HSE06 run on AlCr2B (space group No. 194), -1.6% uniaxial deformation along [11-20] (remark: without LO-TO splitting) finished: highest phonon wavenumber at q = 0 (without LO–TO splitting) = 755 cm-1
optB88-vdW run on Cu2MgSiTe4 (space group No. 121) (remark: without LO-TO splitting) finished: highest phonon wavenumber at q = 0 (without LO–TO splitting) = 340 cm-1
r²SCAN run on Ag3PS4 (space group No. 215), ε_biax = +1.5% in the (111) plane (remark: without LO-TO splitting) finished: highest phonon wavenumber at q = 0 (without LO–TO splitting) = 475 cm-1
r²SCAN run on Cu2AgZn (space group P4/mmm) (remark: without LO-TO splitting) finished: highest phonon wavenumber at q = 0 (without LO–TO splitting) = 206 cm-1
LDA run on NbIrCo2 (space group P4/mmm) (remark: without LO-TO splitting) finished: highest phonon wavenumber at q = 0 (without LO–TO splitting) = 242 cm-1
optB86b-vdW run on Mg2SrH6 (space group No. 123), pressure: 4 GPa (remark: without LO-TO splitting) finished: highest phonon wavenumber at q = 0 (without LO–TO splitting) = 1959 cm-1
MACE-MPA-0 (machine-learned potential) run on MoLa6O12 (space group No. 148) (remark: without LO-TO splitting) finished: highest phonon wavenumber at q = 0 (without LO–TO splitting) = 667 cm-1
SevenNet-0 (machine-learned potential) run on VTiHf2N (space group No. 123) (remark: without LO-TO splitting) finished: highest phonon wavenumber at q = 0 (without LO–TO splitting) = 432 cm-1